When RbLi2AsCl6 (space group #148) is calculated with SevenNet-l3i5+D3(BJ) (machine-learned potential), the formation energy from the elements is -1.52 eV atom⁻¹.
When Hg4Sr3ZnO8 (space group #166) is calculated with GGA-PBEsol, the formation energy from the elements is -1.47 eV atom⁻¹.
When InAlTe3 (space group Cmc21) is calculated with rVV10, the formation energy from the elements is -0.31 eV atom⁻¹.
When Ta5W4 (space group #139) is calculated with GGA-PBEsol, the formation energy from the elements is -0.09 eV atom⁻¹.
We ran HSE on a sheet of Cu2CrSe4 (space group P-42m) (1 layer) (remark: doubtful: it includes the strain energy of another functional's geometry) and found that its formation energy from the elements is -0.15 eV atom⁻¹.
When Cs2Pb2I3Br3 (space group #26) is calculated with r²SCAN, the formation energy from the elements is -1.47 eV atom⁻¹.
We ran GGA-PBEsol on Zr2Co2Au (space group #127) and found that its formation energy from the elements is -0.45 eV atom⁻¹.
We ran r²SCAN on Hf2TiSi2 (space group #127) and found that its formation energy from the elements is -0.84 eV atom⁻¹.